Crystal	Symmetry	System	Method	Remark	Result
trigonal Ti2Pt2SSe7	P3m1	Cl_Se (site 6 of 7), on 1 of 21 sublattice sites	rVV10	-	ΔE_sub -1.0 eV
trigonal Ba3SSe2	P-3m1	neutral Va_Se, 24-atom supercell	CAM-B3LYP	doubtful: the moment doesn't fit the electron count, so bands are partly filled on this k-mesh	computed widest band gap in the vicinity of the Fermi level 1.976 eV; computed electronic gap between occupied and empty levels 0.000 eV; net spin magnetisation per cell 1.5 Bohr magnetons; maximum site-projected spin moment 0.018 Bohr magnetons